Computed values

CaMgAsH (P4/nmm, No. 129)
functional: LDA (VWN)
directionally averaged hole effective mass (harmonic mean): 0.623 m₀

NaCuHgSiSSe<sub>3</sub> (P1, No. 1)
functional: HSE06
remark: doubtful
directionally averaged hole effective mass (harmonic mean): 1.116 m₀

Sn<sub>3</sub>S<sub>5</sub>Se (P31m, No. 157)
functional: TASK
directionally averaged hole effective mass (harmonic mean): 1.453 m₀

Cs3H2F (P-3m1)
functional: TASK
remark: doubtful
directionally averaged hole effective mass (harmonic mean): 2.144 m₀

LaScGeO<sub>5</sub> (C2/c, No. 15)
functional: rVV10
directionally averaged hole effective mass (harmonic mean): 1.094 m₀

Al<sub>2</sub>SSe<sub>2</sub> (Cm, No. 8)
functional: r2SCAN
directionally averaged hole effective mass (harmonic mean): 0.859 m₀

Cu<sub>3</sub>VS<sub>2</sub>Te<sub>2</sub> (Cmm2, No. 35)
functional: LDA
directionally averaged hole effective mass (harmonic mean): 0.449 m₀

Sn<sub>7</sub>PbO<sub>12</sub> (P1, No. 1)
functional: r2SCAN
directionally averaged hole effective mass (harmonic mean): 1.225 m₀
highest Γ-point phonon frequency of the simulation cell: 634.1 cm⁻¹
E<sub>mix</sub> (ref. Pb<sub>2</sub>O<sub>3</sub> and Sn<sub>2</sub>O<sub>3</sub>, both P21/c): 67.71 meV/atom